compound; case; theory; remark; nuclear quadrupole coupling constant of ⁸⁷Sr [MHz]; Voronoi atomic spin population ρ [electrons]
antiferrodistortive SrTiO3; vacancy on the Sr sublattice (V_Sr), charge -1, spin 1/2, about C1 symmetry, nucleus: Sr with 12 O at 2.63 to 2.88 Å, 2.78 Å from the atom with the most spin; PBEsol on HSE06 geometries; "this charge is never the stable one; some of the distortion may be the host's own"; 5.20; -0.003